Computed values

Formula & Symmetry & System & Functional & Result & observed \\
\hline
Sc$_{6}$IrP$_{2}$ & P$\bar{6}$2m & - & r²SCAN & quadratic spin-wave dispersion coefficient 372 meV Å²; A$_{ex}$ 3.1 pJ/m & - \\
Hf$_{3}$Zr$_{3}$MnSb$_{2}$ & P$\bar{6}$2m & - & r²SCAN with spin–orbit coupling & orbital magnetic moment of zirconium with spins along c -0.011 μB; orbital magnetic moment of manganese with spins along c -0.005 μB; orbital magnetic moment of hafnium with spins along [210] -0.006 μB; orbital magnetic moment of zirconium with spins along [210] -0.007 μB; orbital magnetic moment of manganese with spins along [210] -0.009 μB & - \\
14H-SiC & - & holes & r²SCAN with spin–orbit coupling & thermoelectric power at 900 K and a carrier density of 1e+18 cm⁻³ 750 uV/K; thermoelectric power at 900 K and a carrier density of 1e+19 cm⁻³ 552 uV/K; thermoelectric power at 900 K and a carrier density of 1e+20 cm⁻³ 355 uV/K; thermoelectric power at 900 K and a carrier density of 1e+21 cm⁻³ 171 uV/K & - \\
In$_{5}$Ga$_{4}$ & C2/m & - & r²SCAN & energy above the convex hull 71 meV atom⁻¹ & - \\
apatite Ca$_{5}$(PO$_{4}$)$_{3}$F & - & at 300 K & r²SCAN & phononic part of the thermal conductivity 1.6 W m⁻¹ K⁻¹; lattice thermal conductivity κ$_{l}$ in the absence of isotopic disorder 1.6 W m⁻¹ K⁻¹; lattice thermal conductivity including grain-boundary scattering (100 nm grains) 1.5 W m⁻¹ K⁻¹; thermal diffusivity α (lattice only) 0.68 mm²/s; specific-heat-weighted anharmonic phonon linewidth in percent of frequency 4.6 & thermal conductivity = 2.1 W/(m K) (ceramic) \\
MgSeO3 & Pnma & Fe on Mg's site, in the growth that favours it most & r²SCAN with HSE06 band edges & E$_{f}$(q = +3, E$_{F}$ = E$_{VBM}$) -0.32 eV; E$_{f}$(q = +2, E$_{F}$ = E$_{VBM}$) -0.54 eV; E$_{f}$(q = +1, E$_{F}$ = E$_{VBM}$) -1.02 eV; E$_{f}$(q = 0, E$_{F}$ = E$_{VBM}$) 0.96 eV & - \\
CaBi(BO3)2 & R-3 & - & r²SCAN & total magnetic moment per atom 0.0 μB/atom & - \\
La2Au2In & P4/mbm & - & r²SCAN & η of the EFG at La 0.29; principal EFG component V$_{zz}$ at the Au site 26.6 ×10²¹ V/m²; η of the EFG at Au 0.03 & - \\
Sc$_{2}$Ir$_{2}$Ga & Immm & 193Ir Mössbauer effect & r²SCAN & iridium quadrupole splitting Δ -6.89 mm/s; principal EFG component V$_{zz}$ at the Ir site -40.2 ×10²¹ V/m²; η of the EFG at Ir 0.84 & - \\
CdAl$_{4}$Sb$_{4}$S & R3m & electron carriers & HSE06 with spin–orbit coupling & highest power factor normalised by the relaxation time at room temperature 2.0 ×10¹⁰ W/(m K² s) & - \\
TaFeNiIr & Pmmm & - & r²SCAN with spin–orbit coupling & orbital moment μ$_{L}$ of Ir for b-axis magnetisation 0.013 μB & - \\
NiOsF$_{6}$ & R$\bar{3}$ & 189Os Mössbauer effect & r²SCAN & nuclear quadrupole coupling constant of osmium 30.65 mm/s; principal EFG component V$_{zz}$ at the Os site 43.0 ×10²¹ V/m²; η of the EFG at Os 0.10 & - \\